Ni₉Ta₂Y (R3̄m) / r2SCAN / density: 10.60 g cm⁻³ / decomposition energy ΔEd (compound minus competing phases): 79 meV per atom / cohesive energy (E_coh): 5.42 eV atom⁻¹ / total density of states (TDOS) at EF: 0.72 per eV per atom